| crystal | symmetry | case | theory | remark | result |
|---|---|---|---|---|---|
| Pt3Cd | Pm-3m | (111)-oriented surface, 4.6 Å thin film | vdW-DF-C09 | - | DOS near E_F (about ±0.2 eV) 1.169 states/eV per atom |
| GeSi15 | Cm | neutral Si vacancy (site 14 of 15), 48-atom cell | hybrid DFT (HSE06) | - | maximum site-projected spin moment 0.215 Bohr magnetons |
| TiCuAl2 | Imm2 | (100) surface, 5.5 Å film | DFT-PBE | - | theoretical band gap 0.00 eV |
| famatinite Cu3SbS4 | - | tungsten replacing antimony, site fraction 1/4 | DFT-PBEsol | - | lattice parameter a 5.327 Å; c-axis length 10.55 Å; average distance from the impurity site to the 4 nearest atoms 2.247 Å; ΔV_atom/V_atom -1.539 % |
| NbMoS4 | Cm | arsenic replacing sulfur (site 1 of 4), site fraction 1/24 | r2SCAN+D3(BJ) | - | lattice parameter a 12.13 Å; unit-cell edge length b 3.265 Å; c-axis length 5.661 Å; average distance from the impurity site to the 3 nearest atoms 2.572 Å; ΔV_atom/V_atom -0.092 % |
| TaWMoAsP2 | Cm | - | DFT (LDA) | - | ρ 11.02 g/cc; mean NN distance 2.471 Å; lattice parameter a 6.505 Å; unit-cell edge length b 6.507 Å; c-axis length 8.663 Å; ∠(a, c) of the conventional cell 100.8 degrees |
| HfZrS4 | C2/m | sheet, 1 layer | DFT-PBEsol | doubtful: it includes the strain energy of another functional's geometry | formation energy -1.66 eV/atom |
| Hf3TaNb2N6 | P3m1 | neutral Hf vacancy (site 3 of 3), 48-atom cell, from the pure elements | DFT (LDA) | - | formation energy 2.92 eV |
| Ge2STe | Cm | (010)-oriented surface, 11.9 Å thin film | DFT (LDA) | - | EA 4.22 eV |
| TaVN | P4/nmm | neutral V-on-Ta antisite, 24-atom cell, from the pure elements | DFT (LDA) | doubtful: it includes the strain energy of another functional's geometry | formation energy 0.62 eV |
| Ga3PAs2 | P63mc | (10-10) surface, 3.4 Å film | HSE06@PBE | - | ionisation energy 5.73 eV |
| YLuV2O8 | I-4m2 | (100)-oriented surface, 3.6 Å thin film | PET-MAD-S 1.6+D3(BJ) (machine-learned potential) | - | surface energy σ 0.88 J/m² |